GaAs (space group F-43m), interstitial H at the intrinsic stacking fault on (111), charge +1, relative to its lowest site in the bulk on the polar fault's lower-energy side by HSE06 on r2SCAN geometries (VASP) (remark: not checked against measurements; uncertain by about 0.005 eV from the potential step across the fault) -> relative defect energy ΔE at a site neighbouring 1 As, 1.7 Å from the fault mid-plane on the cation-face side -0.053 eV